{"formula": "BaCdPCl", "sg": "R3m, No. 160", "case": "on the lattice of BaSrPCl", "xc": "PBEsol", "calculated E_g [eV]": 1.1}
{"formula": "Pd5Cu4 intermetallic", "sg": "I4/mmm, No. 139", "case": "-1% biaxial strain in the (100) plane", "xc": "r2SCAN+SOC", "electronic density of states near the Fermi level (within about 0.2 eV) [states/eV per atom]": 0.696}
{"formula": "PuIn2 intermetallic", "sg": "P6/mmm, No. 191", "xc": "PBEsol", "remark": "not the ground state", "total magnetic moment per atom [Bohr magnetons per atom]": 1.9}
{"formula": "CuGa2Te4 (copper gallium telluride)", "sg": "P-42m, No. 111", "xc": "PET-OMAD-S (machine-learned potential)", "lowest zone-center optical phonon frequency (negative if imaginary) [cm-1]": 55.77}